HSEsol run on trigonal NaLiZnO2 in #156, -1.2% uniaxial strain along [0001] finished: electron effective mass = 0.32 m_0
PBEsol run on MgCdTe2 in P-4m2 finished: electron effective mass = 0.12 m_0
AM05 run on monoclinic K4InBrCl4 in #8, -1.2% biaxial strain in the (001) plane (remark: doubtful) finished: electron effective mass = 0.61 m_0
r2SCAN run on cubic Ba3SnO5 in #215, on the lattice of Ba3GeO5 finished: electron effective mass = 0.46 m_0
PBEsol run on tetragonal Hf2Pd2GaBi in #115 (remark: doubtful: the gap is so narrow that the bands may be inverted) finished: electron effective mass = 0.36 m_0
SCAN+rVV10 run on monoclinic InGaAl4Se6 in #8, +2.25% shear strain between [010] and [001] (remark: doubtful) finished: electron effective mass = 0.34 m_0
r2SCAN run on hexagonal BaCdNH in #186 finished: electron effective mass = 0.26 m_0
r2SCAN+rVV10 run on ZnSnO3 in R32 finished: electron effective mass = 0.22 m_0
r2SCAN+D3(BJ) run on rhombohedral CS14 in #166 finished: electron effective mass = 0.58 m_0
PBEsol run on hexagonal RbKNaSb in #187 finished: electron effective mass = 0.11 m_0
PBEsol run on rhombohedral Na2ZrTeO6 in #148 finished: electron effective mass = 0.52 m_0
LDA run on orthorhombic MgZnPI in #25 finished: electron effective mass = 0.34 m_0